DFT results

With r²SCAN, we obtain for the V_Zn defect in zinc-blende ZnS (#216) (M_tot = 0 μ_B at q = 0, M_tot = 1 μ_B at q = -1) (remark: the spin is unsure; one charge is never the lowest (negative U); one vibration describes it poorly; less sure for a partly filled level; from an extrapolated curve; such barriers missed their lab check, and real ones can be far lower) a Marcus barrier height for electron trapping at the defect with charge 0 of 0.04 eV, a hole capture barrier Eb (classical, CCD, initial charge state q = -1) of 0.70 eV and a Marcus barrier height for hole trapping at the defect with charge -1 of 0.42 eV.